First-principles data

Compound & System & Functional & Remark & Reaction energy (from the separated reactants to the adsorbed products) [eV] \\
\hline
amorphous SiO2 film surface with an areal OH density of 4.1/nm² & reaction O-H* + Ru(tmm)(CO)3 → O-Ru(CO)3(tmm·H)* (Ru(tmm)(CO)3 = tricarbonyl(trimethylenemethane)ruthenium) at a full inhibitor layer of phenol (bound by phenol + OH* → C6H5O* + H2O; 4.1 per nm²), less one molecule per cell,, 1.45 nm² cell & rev-vdW-DF2//r²SCAN+rVV10 & not checked against measurements; one patch of a glass that a learned potential made; the slab has a lower form & 1.45 \\